At the transition-state theory on HSE06-D3(BJ)//r2SCAN+rVV10 level, the reaction O-H* + Hf(NMe2)4 → O-Hf(NMe2)3* + HNMe2 (Hf(NMe2)4 = tetrakis(dimethylamido)hafnium) at a full inhibitor layer of dichlorodimethylsilane (bound by SiMe2Cl2 + H* → SiC2H6Cl* + HCl; 3.3 per nm²), less one molecule per cell, on a-HfO2 slab with 6.7 surface OH per nm² (1.19 nm² cell, gas at 10 Pa) (remark: not checked against measurements; one patch of a glass that a learned potential made; the top may be a constrained point on the way into the layer; with estimated vibrations) shows a log10 of the net turnover frequency in s⁻¹ at 150 °C, neglecting competing reactions of -3.0, a log10 of the net turnover frequency in s⁻¹ at 250 °C, neglecting competing reactions of -3.7 and a log10 of the net turnover frequency in s⁻¹ at 350 °C, neglecting competing reactions of -4.2.